{"formula": "Sc₂In₂AlGa₂N₇", "sg": "Cm, #8", "xc": "DFT-HSE06", "remark": "doubtful: the cell and its end members may not have kept one structure", "energy of mixing ΔE_mix (reference states: Sc₂In₂Ga₃N₇ and Sc₂In₂Al₃N₇, both in space group Cm) [meV/atom]": 1.737}